HSE03 predicts that MgYAuPb (space group F-43m) has a calculated band gap of 0.00 eV. PBE+D3(BJ) predicts that NbPtTe₄ (space group P2/m) (external pressure of 3 GPa) has a volume of 24.5 Å³/atom.